{"compound": "HfZr2NiRh2In3", "space_group": "Amm2, #38", "method": "r2SCAN", "Zr NQCC (absolute value) [MHz]": 19.3, "maximum zirconium nuclear quadrupole resonance (NQR) frequency [MHz]": 5.75, "nickel electric field gradient (Vzz) [×10²¹ V/m²]": 3.36, "electric field gradient asymmetry η at the nickel nucleus": 0.14, "Ni NQCC (absolute value) [MHz]": 13.2, "maximum nickel nuclear quadrupole resonance (NQR) frequency [MHz]": 6.60}
{"compound": "KBiCdCl6", "space_group": "P-31c, #163", "method": "r2SCAN+rVV10", "Bi NQCC (absolute value) [MHz]": 24.7, "maximum bismuth nuclear quadrupole resonance (NQR) frequency [MHz]": 4.12, "cadmium electric field gradient (Vzz) [×10²¹ V/m²]": 0.159, "electric field gradient asymmetry η at the cadmium nucleus": 0.00, "chlorine electric field gradient (Vzz) [×10²¹ V/m²]": -8.42, "electric field gradient asymmetry η at the chlorine nucleus": 0.67}
{"compound": "Cs2Cu2PaSe4", "space_group": "C2/m, #12", "method": "r2SCAN+rVV10", "Cu NQCC (absolute value) [MHz]": 7.67, "maximum copper nuclear quadrupole resonance (NQR) frequency [MHz]": 4.29}
{"compound": "KLi4Ag3Cl12", "space_group": "Im-3, #204", "method": "r2SCAN", "Cl NQCC (absolute value) [MHz]": 33.9, "maximum chlorine nuclear quadrupole resonance (NQR) frequency [MHz]": 17.3}
{"compound": "CaNbO3", "space_group": "P-1, #2", "method": "r2SCAN", "Nb NQCC (absolute value) [MHz]": 25.8, "maximum niobium nuclear quadrupole resonance (NQR) frequency [MHz]": 4.20}
{"compound": "Nb2V2W3", "space_group": "C2/m, #12", "method": "r2SCAN", "V NQCC (absolute value) [MHz]": 0.368, "maximum vanadium nuclear quadrupole resonance (NQR) frequency [MHz]": 0.078}
{"compound": "BaMgSn3", "space_group": "I4mm, #107", "method": "r2SCAN", "Mg NQCC (absolute value) [MHz]": 1.40, "maximum magnesium nuclear quadrupole resonance (NQR) frequency [MHz]": 0.421}
{"compound": "Ni8AlB2", "space_group": "C2/m, #12", "method": "r2SCAN", "B NQCC (absolute value) [MHz]": 0.359, "maximum boron nuclear quadrupole resonance (NQR) frequency [MHz]": 0.190}